First-principles data

formula, symmetry, system, functional, remark, result, experiment
Br6GeSn2, "P-31m, trigonal", -, hybrid DFT (HSE06), -, calculated E_gap 2.67 eV, -
Cd4MgS3Se2, "Cm, monoclinic", "Mn on the Cd site (next to 4 Se), 1 in 12", r²SCAN+rVV10, -, substitution energy E_sub -0.46 eV, -
CoRu3Sc4, "I4/mmm, tetragonal", "neutral H in an interstitial position, 32-atom cell, from the pure elements", MACE-MPA-0 (machine-learned potential), -, formation energy E_f -0.85 eV, -
O3PbRu, "P2_1/m, monoclinic", -, rVV10, -, E_f -1.14 eV/atom, -
YAgW2O8, C2/m, "neutral Ag-on-W antisite (4-fold site), 24-atom cell", N12, -, net spin magnetisation per cell 0.999 μ_B; highest spin magnetic moment among all atomic sites 0.227 μ_B, -
Pd2AgSn, P4/mmm, "Au substituting for Pd (next to 8 Pd and 4 Sn), 1 in 16", DFT-PBEsol, -, density of states N(E) averaged over approximately E_F ± 0.4 eV 0.492 states/eV per atom, -
Ba2BiNRh, "P4/mmm, tetragonal", "B on the N site, 1 in 6", MACE-MPA-0 (machine-learned potential), -, substitution energy E_sub 0.96 eV, -
YCuP, P-6m2, "(11-20) surface, 7.8 Å film", DFT (LDA), -, calculated E_gap 0.00 eV, -
AgCuF6, R-3, "(10-10) surface, 4.5 Å film", vdW-DF-C09, -, magnetic moment per atom 0.00 μB/atom, -
Mo2N6V3Zr, "P3m1, trigonal", "neutral C in an interstitial position, 48-atom cell, from the pure elements", DFT (r2SCAN), -, formation energy E_f 4.68 eV, -
Pd4Pt5Rh, "P4/mmm, tetragonal", -, r²SCAN+SOC, -, density of states N(E) averaged over approximately E_F ± 0.2 eV 1.552 states/eV per atom, -
Al5Fe3(110), "P4/mmm, tetragonal", 4.1 Å film, hybrid DFT (HSE06), doubtful: it includes the strain energy of another functional's geometry, surface energy 0.95 J/m^2, -
BaAgSn, P4/nmm, "(100) surface, 4.9 Å film", PBEsol+SOC, -, work function 2.83 eV, -
BaCuO7P2, "P-1, triclinic", "neutral O-site vacancy (site 4 of 7), 44-atom cell", DD-r²SCANH, -, calculated widest band gap in the vicinity of the Fermi level 5.701 eV; calculated occupied-unoccupied gap 5.701 eV; net spin magnetisation per cell 4 μ_B; highest spin magnetic moment among all atomic sites 0.847 μ_B, -
MgLaCu2Ga2, P-3m1, -, r²SCAN+SOC, -, density of states N(E) averaged over approximately E_F ± 0.2 eV 0.536 states/eV per atom, -
Li2Ag2TiS4, I-42m, "V substituting for Ti, 1 in 4", DFT-PBEsol, -, substitution energy E_sub 2.00 eV, -
YbAg2Si2, I4/mmm, "(100) surface, 8.3 Å film", DFT-PBEsol, doubtful, density of states N(E) averaged over approximately E_F ± 0.2 eV 1.317 states/eV per atom, -
CrLiO4Rb, "P31c, trigonal", "H on the O site (5-fold site), 1 in 24", hybrid DFT (HSE06), -, net spin magnetisation per cell 1 μ_B; highest spin magnetic moment among all atomic sites 0.929 μ_B, -
V3Cr2Ru, P4/mmm, "(110) surface, 6.2 Å film", DFT (r2SCAN), -, mean NN distance 2.467 Å; film thickness t from the outermost nuclear positions 4.059 Å; minimum atomic pair distance r_min 2.430 Å, -
AgAlGeSe4, "I-4, tetragonal", "neutral Ag-on-Se antisite defect, 35-atom cell", SCAN+rVV10, -, calculated widest band gap in the vicinity of the Fermi level 0.708 eV; calculated occupied-unoccupied gap 0.000 eV, undoped AgAlGeSe4 (phase not stated): band gap 2.02 eV
AsCuZr4(101), "P4/mcc, tetragonal", 4.1 Å film, DFT (LDA), -, density of states N(E) averaged over approximately E_F ± 0.2 eV 1.122 states/eV per atom, -
Sc3Pd2, R-3, "W substituting for Sc (10-fold site), 1 in 18", DFT-PBEsol, -, density of states N(E) averaged over approximately E_F ± 0.4 eV 1.046 states/eV per atom, -
InGa5Te3Se3, Cm, "sheet, 1 layer", MS-PBEl, doubtful, electron affinity χ 3.41 eV, -
InNb8, "I4/mmm, tetragonal", -, DFT (r2SCAN), -, cell volume per atom 18.5 Å³/atom, -